Computed values

Na2CdSnSeS3 (P1) / DFT (PBEsol) / K<sub>0</sub> 26 GPa
LuNa<sub>3</sub>Cl<sub>6</sub> (R3) / DFT (r2SCAN) (remark: doubtful) / m<sub>e</sub>* 2.15 m_0
PdK<sub>2</sub>Te<sub>2</sub> (Immm) / DFT (PBEsol) / ω<sub>max</sub>(Γ) of the simulation cell 202.8 1/cm
VWTa<sub>2</sub>C<sub>2</sub> (Pm) / DFT (PBEsol) / K<sub>0</sub> 274 GPa